First-principles data

r2SCAN+rVV10 with HSE06 band edges run on 2H-molybdenum diselenide [#194], tantalum in an interstitial position (remark: a lower state may be missing) finished: q_min (lowest stable charge state) = -1 e
r2SCAN+rVV10 run on MgCp2 adsorbed on bare rutile TiO2(110), intact molecule, surface coverage 0.87 nm^-2 (remark: not checked against measurements; partly dissociated, with a bond stretched by over 18%; depends on the slab's thickness) finished: E_ads (negative for stable adsorption) = -1.78 eV
HISS run on interstitial F in amorphous In-Ga-Zn oxide (In:Ga:Zn = 3:1:2), Fermi level at the conduction band minimum, against ½F2 (remark: a learned potential made the glass; not checked against measurements) finished: standard deviation of the defect formation energy across sites (q = -1) = 0.32 eV
scalar-relativistic r2SCAN run on Be + Rb system (two neutral atoms in free space), in the lowest electronic state located finished: energy separation of the two lowest-lying electronic configurations found at an internuclear distance of 0.1 Å = 0.77 eV, energy separation of the two lowest-lying electronic configurations found at an internuclear distance of 0.2 Å = 0.82 eV, energy separation of the two lowest-lying electronic configurations found at an internuclear distance of 0.25 Å = 0.73 eV, energy separation of the two lowest-lying electronic configurations found at an internuclear distance of 0.3 Å = 0.96 eV, energy separation of the two lowest-lying electronic configurations found at an internuclear distance of 0.7 Å = 0.70 eV, energy separation of the two lowest-lying electronic configurations found at an internuclear distance of 0.8 Å = 0.16 eV
r2SCAN molecular dynamics run on pristine monoclinic HfO₂(1̄11), one impact of a neutral 5 eV F atom, incident along the normal, on a line that passes 0.80 Å from O 1.2 Å below the top and 1.59 Å from Hf 1.2 Å below the top, slab at 0 K (remark: the total energy wasn't well conserved; one trajectory, not a mean) finished: kinetic energy of the retained atoms at the end of the 252 fs run = 4.32 eV, ΔPE at the last time step (252 fs) = -0.26 eV, energy transferred to the surrounding solid, modelled by damping, over the full 252 fs trajectory = 1.09 eV
LAK with a full core hole on r2SCAN geometries run on amorphous oxide with a metal composition of In:Ga:Zn = 1:3:6, O atom (neighbours Ga at 1.82 Å (which has 4 O), Ga at 1.84 Å (4 O), Zn at 2.12 Å (4 O); 2.24 Å from the defect) at an O vacancy (charge +2; the missing O was bonded to 1 Ga and 3 Zn; nearest metals Zn at 1.9 Å, Zn at 2.4 Å, Ga at 2.8 Å, Zn at 3.0 Å and Zn at 3.1 Å) (remark: such values missed their lab check; a learned potential made the glass) finished: defect-induced shift of the same atom's O K-edge onset = -0.23 eV, ΔE_centroid (O K-edge XAS, relative to the same atom without the defect) = -0.49 eV
ωB97M-V/SMD//B3LYP-D4 run on third intermediate in the aqueous cleavage of the Si-Sn bond of SiF3-SnH3 (a cluster model of SiGeSn) by HF2⁻, 3 further explicit waters, etchant at 1 mol/L, associative path; at this point: with the bond broken and a new group on the center finished: IAO partial charge of the central Si = 2.10 e, leaving-tin IAO charge = -0.16 e
r2SCAN-D4//ωB97X-D3(BJ) run on gas-phase dissociative ionization e⁻ + ReO2(OMe) → ReO(OMe)⁺ + O + 2 e⁻ (remark: not checked against measurements) finished: minimum energy thermochemically required for the reaction at 0 K = 15.06 eV
ωB97M-V/SMD//B3LYP-D4 run on fourth intermediate in the aqueous cleavage of the Si-N bond of Si(NH2)2F-NHSiH3 (a cluster model of silicon nitride) by NH3, 3 further explicit waters, etchant at 1 mol/L, associative path; at this point: adduct finished: Si(central)–N(leaving) Wiberg index = 0.46, IAO partial charge of the central Si = 1.76 e, leaving-nitrogen IAO charge = -0.95 e, bond order (Wiberg) of the new Si–O linkage = 0.62
binary-encounter-Bethe (BEB) theory on Hartree-Fock orbitals with an ωB97M-V threshold run on gaseous CaH, name: calcium monohydride (remark: not checked against measurements) finished: electron-impact TICS at 8 eV = 1.69 Å², electron-impact TICS at 10 eV = 2.90 Å², electron-impact TICS at 12 eV = 4.09 Å², electron-impact TICS at 15 eV = 5.30 Å², electron-impact TICS at 20 eV = 6.34 Å², electron-impact TICS at 30 eV = 6.83 Å²
rev-vdW-DF2//r2SCAN+rVV10 run on HfBr4 adsorbed on hydroxylated α-Al2O3(0001), with 15.3 bridging OH per nm², coverage 0.73 per nm², intact (remark: not checked against measurements) finished: E_ads (negative for stable adsorption) = -2.42 eV
HSE06-D3(BJ)//r2SCAN+rVV10 run on OH-terminated SiO₂(101) (α-cristobalite, single silanols, 4.9 OH nm⁻²), etch step (*O)3SiF + H2O(g) + H2O(g) → (*O)2SiF(OH) + *OH + H2O(g) (H2O breaking the Si-O back bond, with a second H2O as the proton's relay), simulation cell of 1.63 nm² finished: vacuum-aligned lowest unoccupied level of the product slab, free of gaseous products = -1.36 eV
DFT-HSE06 run on Zr5CuSn3 [P63/mcm], r2SCAN structure finished: v_F (Fermi-surface average) = 3.31 ×10⁵ m/s
RPBE + defect scattering theory run on molybdenum disilicide [#139], missing silicon atom (remark: not checked against measurements; only the initial slope, as a whole at.% may add far less; may not be converged with the cell's size) finished: direction-averaged residual resistivity per atomic percent in the dilute limit = 193 μΩ cm per at.%
rev-vdW-DF2 run on SiI₃CH₃* → CH₃* + SiI₃* on Si-terminated Mo₃Si(110) (remark: this method missed its lab check) finished: intrinsic activation energy of the surface step, from the adsorbed reactant = 1.56 eV, apparent activation energy relative to the gas-phase reactant = -0.60 eV
ωB97M(2)//PBE0-D3(BJ) run on the gas-phase reaction TaCl4(NHEt) → TaCl4(NH2) + C2H4 (remark: not checked against measurements) finished: reaction enthalpy at 298 K = 78.7 kJ mol⁻¹
HISS run on an O vacancy near the interface of amorphous Al2O3 on amorphous SiO2, 6.1 Å into the amorphous SiO2 from interface 1, total charge 0, reaction: among the atoms of Si-Si + H2, a step that breaks H-H and forms Si-H and Si-H (remark: one path at one site in one model; a more direct path may be much lower; may include a change elsewhere in the stack; not checked against measurements) finished: E_TS relative to neutral site + H₂(g) = 1.03 eV
LAK with a full core hole on r2SCAN geometries run on amorphous In-Zn mixed oxide with a molar In-to-Zn ratio of 1:1, O atom (neighbours Zn at 1.93 Å (which has 4 O), Zn at 1.96 Å (2 O), Zn at 1.97 Å (5 O), In at 2.12 Å (5 O); 3.06 Å from the defect) at an O vacancy (charge 0; the missing O was bonded to 1 In and 3 Zn; nearest metals Zn at 1.4 Å, Zn at 1.8 Å, Zn at 1.9 Å, In at 2.3 Å and Zn at 3.0 Å) (remark: such values missed their lab check; a learned potential made the glass) finished: defect-induced shift of the same atom's O K-edge onset = -0.12 eV, ΔE_centroid (O K-edge XAS, relative to the same atom without the defect) = 0.05 eV
r2SCAN on HSE06 geometries run on 4H-silicon carbide, interstitial carbon, 4H polytype, charge 0, spin 1, about Cs symmetry, nucleus: C with 4 Si at 1.86 to 1.89 Å, 2.77 Å from the atom with the most spin, mean of 2 alike (remark: in a test radical the isotropic part was over 25% off the all-electron value) finished: ¹³C Fermi contact term a = 12.9 MHz, ¹³C anisotropic hyperfine parameter b (A∥ = a + 2b) = 1.75 MHz
scalar-relativistic LDA run on Ag + Ag system (two neutral atoms in free space), head-on impact, CM-frame energies, lowest electronic state obtained (remark: not checked against measurements) finished: distance of closest approach at 1000 eV = 0.703 Å, distance of closest approach at 3000 eV = 0.508 Å
DFT-r2SCAN run on cuprite (cuprous oxide), magnesium at the copper position, charge state +1 (remark: such values missed their lab check, which had only other elements) finished: initial-state Cu 2p BE shift vs. the perfect crystal (avg. of 2 atoms, 2.9 Å from defect center) = 0.48 eV, initial-state Cu 2p core-level binding energy shift relative to the pristine crystal, averaged over 2 atoms at 3.0 Å from the defect center (lower value of 2 inequivalent site types at that distance) = 0.39 eV, initial-state ΔE_B(Cu 2p) w.r.t. perfect crystal (avg. of 2 atoms at r = 3.0 Å from defect center, higher-valued of 2 site types at this r) = 0.56 eV, initial-state Cu 2p BE shift vs. the perfect crystal (avg. of 2 atoms, 3.2 Å from defect center) = 0.32 eV, initial-state Cu 2p core-level binding-energy shift relative to the perfect crystal (single atom 3.4 Å from the defect center, lower value of the 2 inequivalent sites at that distance) = -0.04 eV, initial-state ΔE_B(Cu 2p) w.r.t. perfect crystal (one atom at r = 3.4 Å from defect center, higher-valued of 2 site types at this r) = 0.36 eV
DFT-r2SCAN run on amorphous In-Zn mixed oxide with a molar In-to-Zn ratio of 2:1, 12 O atoms (those within 4 Å of the defect) at an O vacancy holding one H (charge +1; as H on metal; the missing O was bonded to 4 In; nearest metals In at 2.1 Å, In at 2.2 Å, In at 2.6 Å, In at 3.0 Å and In at 3.5 Å) (remark: not checked against measurements; a learned potential made the glass; without the cell's charged background, about 0.2 eV higher per unit of positive charge) finished: average initial-state O 1s core-level binding energy shift relative to the same atoms in the defect-free structure = 0.09 eV
detailed balance with unit sticking on optB88-vdW//rev-vdW-DF2 run on Ru(cod)(CO)3 adsorbed on Ru(0001), cod: 1,5-cyclooctadiene (remark: the same calculation in rev-vdW-DF2 missed its lab check on binding energies; a ligand is bound by another atom than usual) finished: desorption rate constant at 200 °C, log10(k/s⁻¹) = -21.4, desorption rate constant at 300 °C, log10(k/s⁻¹) = -14.1, desorption rate constant at 400 °C, log10(k/s⁻¹) = -8.9
r2SCAN ΔSCF run on HfZrO4 [Pc], Au on Hf's site, polar orthorhombic phase, Hf and Zr in alternate (001) planes, charge +1, atom: Au with 6 O at 2.00 to 2.09 Å, part of the defect (remark: such values missed their lab check, which had only other elements; the frozen core may make Au's shifts too large) finished: Au 4f BE shift due to initial-state effects, relative to the Au-on-Hf defect at q = -3 = 5.85 eV
optB88-vdW//rev-vdW-DF2 run on the reaction CH3NCH2* → CH3NCH* + H* on Al-terminated γ-TiAl(110) (remark: the same calculation in rev-vdW-DF2 missed its lab check) finished: intrinsic activation energy of the surface step, from the adsorbed reactant = 0.39 eV, apparent activation energy relative to the gas-phase reactant = -1.13 eV
PBE0-D3(BJ) run on gaseous SbCl2Br finished: central-atom-to-ligand Sb-Cl distance = 2.336 Å, central-atom-to-ligand Sb-Br distance = 2.489 Å, IAO charge on the central Sb = 1.01 e, QTAIM charge on the central Sb = 1.53 e
B2GP-PLYP-D3(BJ)//ωB97X-D3(BJ) run on the gas-phase dissociative ionization e⁻ + BCl(OH2) → B(OH2) + Cl⁺ + 2 e⁻ (remark: not checked against measurements) finished: minimum energy thermochemically required for the reaction at 0 K = 17.96 eV
PBE0-D3(BJ)//ωB97X-D3(BJ) run on gas-phase dissociative electron attachment e⁻ + RhCp(C2Me2)(CO) → Rh(C2Me2)(CO)⁻ + Cp, C2Me2: 2-butyne (remark: not checked against measurements) finished: minimum energy thermochemically required for the reaction at 0 K = 1.81 eV
LAK on r2SCAN geometries run on amorphous oxide with a metal composition of In:Ga:Zn = 2:3:1, Ga atom (bonded to 4 O at 1.80 to 1.89 Å) (the lower in coupling of 2 such), quenched structure 1, no defects (remark: such values missed their lab check; a learned potential made the glass) finished: ⁷¹Ga quadrupole coupling C_Q (eQV_zz/h) = 14.6 MHz
PBE0-D3(BJ)//ωB97X-D3(BJ) run on gaseous Si2H5Cl, name: chlorodisilane finished: ionization energy without geometry relaxation = 10.20 eV, adiabatic ionization energy = 9.41 eV
r2SCAN+rVV10 run on polar orthorhombic (Pca21) ZrO2 with Lu on 12.5% of the cation sites and compensating vacancies on 3.12% of the O sites, stress-free, one quasi-random Zr28Lu4O62 cell, single domain, axis 1 the long one and 3 along the polarization as counted from fluorite (remark: functionals disagree widely) finished: clamped-ion piezoelectric coefficient e33 = 0.52 C/m2, internal-strain contribution to the piezoelectric constant e33 = -0.95 C/m2
rev-vdW-DF2 run on Zn(hfac) adsorbed on Rh(111), hfac: hexafluoroacetylacetonate finished: d_min(Zn–Rh), adsorbate Zn to surface Rh = 2.46 Å, d_min(O–Rh), adsorbate O to surface Rh = 2.14 Å, d_min(C–Rh), adsorbate C to surface Rh = 2.15 Å, r_max(Zn–O), adsorbate-internal bonds = 2.11 Å, r_max(O–C), adsorbate-internal bonds = 1.38 Å, maximum C-C bond length within the adsorbate = 1.53 Å